Calculated properties

Within r2SCAN, a dilute Mg solute in Ti5Si4 (Pnma) is found to have an enthalpy of solution of Mg substituting for Ti of 1.04 eV, a ΔH_sol(Mg on Ti site) at saturation of 1.04 eV and a Mg_Ti defect relaxation volume ΔV_rel of 2.7 Å³.